Compound, Symmetry, System, Method, Remark, Result
Cu2 Pt9 W1, No. 123, "Cu_Pt⁰ center (site 3 of 4), 48-atom host supercell", HSE06, -, electronic DOS in a window of about ±0.4 eV centered on the Fermi energy 0.608 states/eV per atom
Ru1 Se8 Ta3, No. 8, "Bi_Se center (site 3 of 4), sublattice concentration 1/16", HISS, "doubtful: the cells may differ in a second way, such as a distortion that only some of them made, so their differences needn't come from the stated change", electronic DOS in a window of about ±0.4 eV centered on the Fermi energy 0.187 states/eV per atom
Zr3Te2, I4/mmm, "Se substituting for Te, 1 in 10", BEEF-vdW, -, electronic DOS in a window of about ±0.4 eV centered on the Fermi energy 0.755 states/eV per atom
Ge5 S3 Se3, No. 8, -, r²SCAN, -, electronic DOS in a window of about ±0.4 eV centered on the Fermi energy 0.351 states/eV per atom
Ti4 Zn1, No. 139, "Va_Ti⁰ center (next to 8 Ti and 4 Zn), 25-atom host supercell", LDA, -, electronic DOS in a window of about ±0.4 eV centered on the Fermi energy 1.246 states/eV per atom
Al1 Ca1 Ga2, No. 62, -, HSE06, -, electronic DOS in a window of about ±0.4 eV centered on the Fermi energy 0.230 states/eV per atom
C2 P1 Se1 Ti4, No. 187, "P_Se⁰ center, 32-atom host supercell", HSE06, -, electronic DOS in a window of about ±0.4 eV centered on the Fermi energy 0.345 states/eV per atom
Co1 Ga1 Nb1 Rh1, No. 119, -, HISS, -, electronic DOS in a window of about ±0.4 eV centered on the Fermi energy 0.108 states/eV per atom; Hill-averaged shear modulus GH 108.9 GPa; Hill-averaged Young's modulus 283.2 GPa; c11 319.3 GPa; c12 184.5 GPa; c13 185.2 GPa
PtBi2, P-3m1, -, HSE06, -, electronic DOS in a window of about ±0.4 eV centered on the Fermi energy 0.477 states/eV per atom
Bi3 Cu1 Hf2, No. 115, -, LDA, -, electronic DOS in a window of about ±0.4 eV centered on the Fermi energy 0.588 states/eV per atom
Au2 Nb1, No. 191, "Ta_Nb center, sublattice concentration 1/9", r2SCAN+SOC, -, electronic DOS in a window of about ±0.4 eV centered on the Fermi energy 0.346 states/eV per atom
Mo5 Nb2 Ti1, No. 139, "Cr_Mo center (next to 2 Mo, 4 Nb and 2 Ti), dopant: Cr, 10%", PBEsol, "doubtful: the k-mesh, or the interpolation on it, may be too coarse", electronic DOS in a window of about ±0.4 eV centered on the Fermi energy 0.810 states/eV per atom
Nb8 Ta1 Ti2, No. 12, -, HISS, -, electronic DOS in a window of about ±0.4 eV centered on the Fermi energy 1.143 states/eV per atom
ZrTa3Ir4Si4, Pm, -, mBEEF, -, electronic DOS in a window of about ±0.4 eV centered on the Fermi energy 0.400 states/eV per atom
Cu2 Ru1 Ti3, No. 123, "Va_Ru⁰ center, 24-atom host supercell", PBEsol, -, electronic DOS in a window of about ±0.4 eV centered on the Fermi energy 1.103 states/eV per atom; near-EF spin polarization 0.68 %; maximum site-projected spin moment 0.412 μ_B
Sc3SnS2, C2/m, -, PBEsol, -, electronic DOS in a window of about ±0.4 eV centered on the Fermi energy 0.564 states/eV per atom